DFT results

1. alpha-Al2O3 [R-3c], interstitial Mo, charge +1, spin 1/2, about Ci symmetry, nucleus: Al with 6 O at 1.84 to 1.97 Å, 3.69 Å from the atom with the most spin, mean of 2 alike: HSE06 (remark: the isotropic part lacks core polarization) ²⁷Al Fermi contact coupling A_iso 8.86 MHz, ²⁷Al anisotropic hyperfine constant b (A∥ = a + 2b) 0.82 MHz
2. wurtzite AlN, Zr–C defect pair (ZrAl–CN), charge -1, spin 1/2, about Cs symmetry, nucleus: Al with 4 N at 1.87 to 1.93 Å, 2.91 Å from the atom with the most spin, mean of 2 alike: HSE06 (remark: the isotropic part lacks core polarization) ²⁷Al Fermi contact coupling A_iso -2.31 MHz, ²⁷Al anisotropic hyperfine constant b (A∥ = a + 2b) 2.33 MHz